{"compound": "Si(100)-(2×1), with one H on each dimer atom", "system": "etch step (*Si)SiBr3 + HBr(g) → *SiH + SiBr4(g) (HBr breaking the last Si-Si back bond; once the site has reacted with 2 HBr), 1.18 nm² cell", "method": "RPBE//r²SCAN+rVV10", "remark": "not checked against measurements", "adsorption energy ΔE_ads of the unreacted species (more negative = more strongly bound) [eV]": 0.07}
{"compound": "hydroxylated α-cristobalite SiO₂(101) with 4.9 single silanols per nm²", "system": "reaction O-Si(SiCl3)Cl2* + NH3 → O-Si(SiCl3)Cl(NH2)* + HCl (co-reactant's ligand exchange; following O-H* + Si2Cl6 → O-Si(SiCl3)Cl2* + HCl; the grafted Si is bonded to one O of the surface; SiCl3 = trichlorosilyl), lateral cell area of 1.63 nm²", "method": "rev-vdW-DF2//r²SCAN+rVV10", "remark": "not checked against measurements", "E_ads of the unreacted molecule (negative = bound) [eV]": -0.84, "reaction energy from separated reactants to separated products [eV]": 0.14, "reaction energy ΔE, separated reactants → adsorbed products (before desorption) [eV]": -0.31, "desorption energy of the gas-phase product [eV]": 0.44}